We ran r2SCAN-D4//ωB97X-D3(BJ) on gaseous BaS (name: barium monosulfide) (remark: not checked against measurements) and found that its vertical ionization potential is 6.65 eV, its ionization energy (adiabatic) is 6.42 eV, its VEA is 0.72 eV, its electron affinity (adiabatic) is 0.81 eV and its anion vertical detachment energy is 0.80 eV. When gaseous ZrCl2Br2 (name: dibromodichlorozirconium) is calculated with ωB97M-V//ωB97X-D3(BJ), the vertical ionization potential is 11.02 eV. When gaseous SeMe(SH) (name: methyl(sulfanyl)selenium) is calculated with ωB97M-V//ωB97X-D3(BJ) (remark: not checked against measurements), the vertical ionization potential is 8.86 eV, the ionization energy (adiabatic) is 8.25 eV, the electron affinity (adiabatic) is 0.63 eV and the anion vertical detachment energy is 2.00 eV. When gaseous Ge(SMe)4 (name: tetrakis(methanethiolato)germane) is calculated with B2GP-PLYP-D3(BJ)//ωB97X-D3(BJ) (remark: not checked against measurements), the vertical ionization potential is 8.79 eV, the ionization energy (adiabatic) is 8.12 eV, the electron affinity (adiabatic) is 0.54 eV and the anion vertical detachment energy is 1.92 eV.